Computed values

crystal & system & method & remark & share of the conduction band edge on Ge [%] & spin splitting of the conduction band edge (minority minus majority) [eV] \\
\hline
AlSb (F-43m) at a substitutional Ge doping level of 5.4×10²⁰ cm⁻³ (Al-site dopant fraction x = 3.12%) & periodic impurity array (q = 0), undoped r2SCAN+rVV10 latt. params., w/o SOC & r2SCAN & not checked against measurements & 3.4 & 0.006 \\